Computed values

PBE0@PBE run on BaSrF2I2, two-dimensional (2D) nanosheet finished: electron affinity (EA) = 1.55 eV
PW91 run on B2NP(11-20) slab [R3m, rhombohedral], thickness t = 7.2 Å finished: electron affinity (EA) = 4.71 eV